Computed values

When Au2CsCl3 (Cmcm) is calculated with optB88-vdW, the m_e* is 0.67 m_e. When Ga3Sc2YN6 (C2) (biaxially strained by +1.5% in the (010) plane, cell otherwise fixed) is calculated with PBEsol, the m_e* is 0.47 m_e.